compound; space group; case; lab value; theory; remark; result
B₂Rh₃Zr; P6/mmm, no. 191; -; -; optB88-vdW; -; electronic density of states near the Fermi level (within about 0.2 eV) 0.396 states/eV per atom
CdCu₃O₈SiSn; R3m, no. 160; -; -; MACE-MPA-0 (machine-learned potential); -; bulk elastic modulus 119 GPa
BSc₃Tl; Pm3̄m, no. 221; -; -; DFT-LDA; -; bulk elastic modulus 86 GPa
C₂SiZr; Cm, no. 8; -; -; SevenNet-0 (machine-learned potential); -; atomic volume 13.3 Å³ per atom
zeta-dimanganese nitride; -; +2.4% strain along [001], no Poisson relaxation; -; PW91; -; magnetic moment per atom 1.33 μB per atom
B₂FeNi; P2₁/m, no. 11; ε_[001] = -0.8%, uniaxial; -; PET-OMat-S (machine-learned potential); -; atomic volume 7.9 Å³ per atom
Mo₅W; P4/mmm, no. 123; -2.4% strain along [001], no Poisson relaxation; -; GGA-PBEsol; -; "mean nearest-neighbor separation 2.693 angstrom; minimum first-shell distance around Mo 2.691 angstrom; maximum first-shell Mo–neighbour separation r_max 2.698 angstrom"
In4Al2P3Sb3; P3m1; -; -; GGA-PBE; -; ΔE_f -0.19 eV/atom
AsGa₂P; Pmn2₁, no. 31; (001) plane strained biaxially by +2%; GaP0.5As0.5 (alloy, F-43m): smallest direct gap = 2.04 eV (polycrystal, 1e+17 carriers per cm³, 300 K, electroreflectance); GW (G0W0 from PBEsol); -; calculated smallest valence-to-conduction band gap at the same k-point 1.544 eV
SbScSeTe2; R3m; -; -; DFT-LDA; -; ΔE_f -0.80 eV/atom
N₂NbTa; Pmm2, no. 25; at 5 GPa; -; revPBE; -; calculated band gap 0.00 eV
AsGaInP; Cm, no. 8; (001) plane strained biaxially by +3%; -; HSE06@PBE; doubtful: the step to a band edge, which was taken from another method's bands, may not hold here; calculated band gap 0.00 eV
GeO₆Si₂; C2, no. 5; under +4.5% shear between [010] and [100]; -; GW (G0W0 from PBE); -; calculated band gap 7.81 eV
LiMn₂NaS₄; Pmm2, no. 25; (001) plane strained biaxially by +1%; -; vdW-DF2; not the ground state; "electronic density of states near the Fermi level (within about 0.2 eV) 0.410 states/eV per atom; near-E_F spin polarization 84.34 %; maximum site-projected spin moment 3.861 Bohr magnetons"
NbS₂Te₂Zr; -; 2D slab, under an in-plane biaxial strain of +1.2%; -; r2SCAN+rVV10; -; electron work function 4.93 eV
FeGa₆Ge₆Tb₄; Im3̄m, no. 229; -; -; GGA-PBE; -; unit-cell parameter a 8.630 angstrom
MoS₂Se₂Ti; -; 2D slab; -; GGA-PBEsol; -; electronic density of states near the Fermi level (within about 0.2 eV) 0.498 states/eV per atom
NaLa4FeO8; Cmmm; -; -; PBE+U; -; magnetic moment per atom 0.00 μB per atom
N₂TiZr; P4/mmm, no. 123; (001) plane strained biaxially by -1.6%; -; GGA-PBEsol; -; "electronic density of states near the Fermi level (within about 0.2 eV) 0.393 states/eV per atom; average v_F 7.583 10⁵ m/s; E_strain 12.62 meV atom⁻¹; half-trace of the in-plane stress tensor (compression negative) -12.04 GPa"
CsCdIBr2; P4/mmm; -; -; HSE06 hybrid DFT; -; calculated band gap 1.35 eV
In2B2P3As; Pmm2; -0.75% biaxial strain in the (100) plane; -; PET-OMat-S (machine-learned potential); -; atomic volume 18.6 Å³ per atom
MgO₆ReSr₂; Fm3̄m, no. 225; -; -; SCAN; doubtful: the smearing may have much effect on the result; "electronic density of states near the Fermi level (within about 0.2 eV) 0.492 states/eV per atom; maximum site-projected spin moment 0.000 Bohr magnetons"
Co3Au3Sn2; R3m; -; -; r2SCAN meta-GGA; -; "electronic density of states near the Fermi level (within about 0.2 eV) 0.579 states/eV per atom; near-E_F spin polarization -48.23 %; maximum site-projected spin moment 1.886 Bohr magnetons"
rutile-type zirconium oxide; -; (100) plane strained biaxially by +2.4%; unstrained ZrO2 (phase not stated): electronic permittivity = 4.8 (refractive index squared), refractive index = 2.13; GGA-PBE; -; "lowest zone-center optical phonon frequency (negative if imaginary) 104.7 cm⁻¹; average high-frequency dielectric constant 5.161; n_avg (long-wavelength limit, mean over directions) 2.272"